crystal & symmetry & theory & result \\
\hline
AgVP₂Se₆ & P1 & r²SCAN+U+rVV10 & mass per unit volume 4.90 g cm⁻³ \\
LiSnSe2 & R-3m & HSE06 & mass per unit volume 5.37 g cm⁻³; ΔE vs. competing phases 94 meV atom⁻¹ \\
Ba₃Sn₂O₇ & I4/mmm & r²SCAN, without spin-orbit coupling, at 300 K & electron DOS mass 0.39 m_e; valence-band DOS effective mass 9.84 m_e \\
Cu₂Hg₃S₄ & C2/c & HSE06 & calculated bandgap energy 0.74 eV \\
NdMgNi₄H₄(001) surface & Pmn2₁ & r2SCAN & surface formation energy 1.24 J/m² \\
AlGe & Pnnm & r2SCAN & total magnetic moment per atom 0.00 Bohr magnetons per atom \\
Ca₄CrN₄ & Pnma & r2SCAN & ΔEf -1.05 eV per atom \\
Ta₃Nb₈SbO₂₈F₄(010) surface & Cmmm & r2SCAN & surface formation energy 0.64 J/m² \\
Ca₄MgO₅ & I4 & r2SCAN & bulk elastic modulus 117 GPa \\
Li₂CdGeS₄ & Pmn2₁ & a calculation of effective masses (r²SCAN on HSE06+D3's structure, without spin-orbit coupling) & energy separation between the CBM and the opposite-spin conduction band edge 0.00 eV; energy separation to the next conduction band at the CBM 0.52 eV; minimum energy spacing between the highest and second-highest valence bands near the band edge 0.01 eV; hole effective mass in the lightest direction 0.81 m_e; hole effective mass in the heaviest direction 3.08 m_e; energy separation between the VBM and the opposite-spin valence band edge 0.00 eV \\
HfTeSe₄ & P2/m & r²SCAN+D4 & interlayer sliding barrier 1.44 meV/Å²; interlayer slip barrier (harder-to-shear interface if there are two) 1.44 meV/Å² \\
CaNi₂O₃(O₂) & Pmmn & r2SCAN & calculated minimum direct energy gap 0.35 eV \\